Computed values

bare β-Si3N4(10-10), C atom (bonded to 3 H, and to Si of the surface) of intact adsorbed GaMe3, coverage 0.76 per nm²
functional: r2SCAN+rVV10
remark: partly dissociated, with a bond stretched by over 18%; at best metastable, as a reacted form is lower
minimum C–H bond length: 1.09 Å
maximum C–H bond length: 1.11 Å
adsorbate–surface C–Si bond length: 1.91 Å
vertical distance above the highest heavy atom of the adsorbate-free surface: 2.2 Å

clean (100) surface of germanium with p(2×2) ordering of buckled dimers, C atom (bonded to 3 H and C; 2.1 Å above the adsorbate-free surface's top heavy atom; one of 2 alike) of intact adsorbed AlEt3, coverage = 0.78/nm2
functional: r2SCAN+rVV10
remark: at best metastable, as a reacted form is lower
minimum C–H bond length: 1.09 Å
maximum C–H bond length: 1.11 Å
bonded C–C distance: 1.53 Å